Simulation summary

a single Co adatom at an A step (with a square microfacet) of Zn(0001) was studied in r²SCAN+rVV10 (remark: the adatom is metastable, as it's lower once it enters or rearranges the surface), where its distance to the nearest Zn atom at the step's foot equals 2.46 Å, its q_Bader at the step foot equals 0.03 e and its magnitude of the Hirshfeld spin moment at the step's foot equals 2.03 μ_B.